Task: estimate the HSE06 on r²SCAN geometries result for a Ga atom (neighbours O at 1.81, 1.82 and 1.85 Å; nearest metal Zn at 3.15 Å; 1.86 Å from the defect) with the most spin in its sphere at an O vacancy (charge +1; the missing O was bonded to 1 In, 1 Ga and 1 Zn; nearest metals Ga at 1.9 Å, In at 2.1 Å, Zn at 2.7 Å, Zn at 2.8 Å and Zn at 3.4 Å) in low-density amorphous InGaZnO4 (5.53 g/cm³) (remark: not checked against measurements; a learned potential made the glass; it may ionize in a larger cell; this method's Ga and In couplings were 30 to 70% too small in two measured radicals; the isotropic part lacks core polarization; this form is never the stable one in HSE06).
Answer: isotropic hyperfine parameter for ⁶⁹Ga 1022 MHz, smallest-magnitude principal value of the ⁶⁹Ga hyperfine tensor 974 MHz, principal ⁶⁹Ga HFCC (middle in magnitude) 977 MHz and largest-magnitude principal component of the gallium-69 hyperfine interaction 1116 MHz

Task: estimate the HSE06 on r²SCAN geometries result for a Ga atom (neighbours O at 1.82, 1.82, 1.89 and 1.92 Å; nearest metal Ga at 2.87 Å; 3.89 Å from the defect) at an O vacancy (charge +1; the missing O was bonded to 3 Ga; nearest metals Ga at 1.9 Å, Ga at 2.0 Å, Ga at 2.2 Å, Ga at 3.1 Å and Ga at 3.3 Å) in Ga2O3 in the amorphous state (remark: not checked against measurements; a learned potential made the glass; this method's Ga and In couplings were 30 to 70% too small in two measured radicals; the isotropic part lacks core polarization; this form is never the stable one in HSE06).
Answer: isotropic hyperfine parameter for ⁶⁹Ga 61.8 MHz, smallest-magnitude principal value of the ⁶⁹Ga hyperfine tensor 59.6 MHz, principal ⁶⁹Ga HFCC (middle in magnitude) 60.0 MHz and largest-magnitude principal component of the gallium-69 hyperfine interaction 66.0 MHz